When Mg2CrIr5B2 (P4/mbm) is calculated with DFT (PBE), the volume per atom is 13.1 Å³/atom.

When PtPdSe4 (#14) (external pressure of 2 GPa) is calculated with rev-vdW-DF2, the volume per atom is 20.2 Å³/atom.